DFT results

Task: estimate the LDA+SOC result for HfZrS2Se2 [P3m1] (under biaxial strain of -1.2% in the (0001) plane).
Answer: volume 21.7 Å³ per atom

Q: What does SCAN give for antiperovskite Co3SnC (spin-polarized, FM) (remark: doubtful)?
A: The volume is 11.1 Å³ per atom.

Q: What does PBEsol give for titanium dioxide [P4_2/nmc] (lattice parameters set to ZrO2 values)?
A: The lowest zone-center optical phonon frequency (negative if imaginary) is -142.3 1/cm, the average high-frequency dielectric constant is 8.855, the directionally averaged long-wavelength refractive index is 2.976 and the Δn (n_e − n_o) is -0.604.
In experiments on unstrained TiO2 (anatase, I41/amd), the refractive index is 2.55 (powder). In experiments on unstrained TiO2 (rutile, P42/mnm), the electronic permittivity is 7.3 (square of refractive index) and the size of the birefringence is 0.287 (visible).

Task: estimate the PBEsol result for copper antimony diselenide [R3m].
Answer: volume 25.0 Å³ per atom

Task: estimate the PET-MAD-S 1.6+D3(BJ) (machine-learned potential) result for Al4Se3S [P-6m2].
Answer: formation enthalpy -0.86 eV atom⁻¹

Q: What does PBEsol give for CdIn [Pmmn] (-4.5% (001) biaxial strain, out-of-plane dimension fixed)?
A: The ⟨d_NN⟩ is 3.037 angstrom, the shortest In–neighbor distance in the first coordination shell is 3.072 angstrom and the longest In bond length in the first coordination shell is 3.350 angstrom.

Task: estimate the PBEsol result for Pd6Si2Ge [P-6].
Answer: volume 14.2 Å³ per atom

Q: What does PBEsol give for WSO6 [P4/mmm] (remark: doubtful)?
A: The mean density of states in a window of roughly ±0.2 eV centred on E_F is 0.086 states/eV per atom.

Task: estimate the PBE result for Fe3O5 [Amm2] ([010]–[100] shear strain: +1.5%).
Answer: ⟨d_NN⟩ 1.882 angstrom, shortest O–neighbor distance in the first coordination shell 1.822 angstrom and longest O bond length in the first coordination shell 2.115 angstrom

Q: What does SCAN give for tetragonal WSi2 [I4/mmm]?
A: The formation enthalpy is -0.28 eV atom⁻¹.
As measured, it has a formation enthalpy of -22.4 kcal/mol (298 K).

Q: What does PET-MAD-S 1.6 (machine-learned potential) give for SnSi2Ge3 [Cc]?
A: The formation enthalpy is 0.04 eV atom⁻¹.

Task: estimate the LDA result for Ge2Ga2Se5 [P-3m1].
Answer: formation enthalpy -0.34 eV atom⁻¹